First-principles data

Compound	Symmetry	Functional	Bulk elastic modulus [GPa]
RhIrS3	Pca21	r²SCAN+rVV10	182
CaLaC4	P4/mmm	DFT-r2SCAN	80
Y2CF2	P63mc	DFT-r2SCAN	91
La4Pt3	R-3c	DFT-r2SCAN	62
BeZrSe	P-3m1	DFT-PBEsol	44
LuScVMoC4	P-6m2	DFT-PBEsol	229
Re3CoOs	Pmma	DFT-r2SCAN	347
copper titanate (CuTiO3)	Cc	r²SCAN+U	162
Ba2Pd	P-3m1	DFT-r2SCAN	13
HfZr2Pd	Cmcm	DFT-r2SCAN	112
ordered MgTe0.5S0.5	I-42d	r²SCAN+rVV10	49
Li2CuGaF6	Pnnm	r²SCAN+D4	70